We ran HSE06-D3(BJ)//r²SCAN+rVV10 on the reaction AsH3(g) → AsH2* + H* (dissociative adsorption; AsH2 goes to the Ge adatom and H to the Ge rest atom) at an adatom and the nearest rest atom (bare Ge and bare Ge) on clean Ge(111) 2×2 surface with Ge adatoms (1.66 nm² slab cell) (remark: not checked against measurements) and found that its adsorption energy before reaction (negative if bound) is -0.41 eV and its reaction energy (from the separated reactants to the product) is -1.27 eV. We ran r²SCAN+rVV10 on monoclinic Hf0.5Zr0.5O2, space group P21/c, doped with barium (6.25% of cation sites) and containing 3.12% compensating oxygen vacancies (σ = 0, single SQS configuration, Hf15Zr15Ba2O62) and found that its monoclinic angle is 98.4 degrees and its volume per cation site is 35.04 Å³. We ran rev-vdW-DF2 on SiHN(CH3)2(a) → SiN(CH3)2(a) + H(a) on NiSi(111)-Ni/Si (remark: this method missed its lab check) and found that its activation barrier from the adsorbed reactant is 0.65 eV. We ran ωB97X-D3(BJ) on gaseous AlCl(NH2)2⁺ (doublet, cation of: diamidochloroaluminium) and found that its zero-point energy is 1.423 eV, its lowest harmonic wavenumber is 133 cm-1 and its highest harmonic wavenumber is 3670 cm-1. We ran PBE0-D3(BJ)//ωB97X-D3(BJ) on dissociative electron capture by gaseous SnBrI2 to give SnI2⁻ and atomic bromine (remark: not checked against measurements) and found that its thermochemical threshold energy at 0 K is -0.21 eV. We ran ωB97M-V without VV10//ωB97X-D3(BJ) on gaseous SnCpMe3 (name: (cyclopentadienyl)trimethyltin) and found that its dipole moment is 1.58 D. When (1-ethyl-1,4-cyclohexadiene)(ethylbenzene)ruthenium adsorbed on a full inhibitor layer of ethanol (bound by EtOH → C2H5O* + ½ H2; 5.7 per nm²), less one molecule per cell, on bare ruthenium(0001) (1.57 nm² supercell, gas pressure 10 Pa) is calculated with transition-state theory on r²SCAN+rVV10 (remark: not checked against measurements; the inhibitors move aside, over an unknown barrier; with estimated vibrations), the log10 of the equilibrium fractional coverage by the intact molecule, ignoring reactions (250 °C) is -9.7. When wurtzite AlN containing 25 at.% scandium relative to total cations ((0001) film, +2% biaxial strain, Al36Sc12N48 SQS cell, homogeneous polarization switching via the h-BN-like structure) is calculated with r²SCAN+rVV10 (remark: not checked against measurements), the switching barrier is 155.3 meV per formula unit and the energy of the reversed state relative to the start, with the dopants left in place is 3.6 meV per formula unit.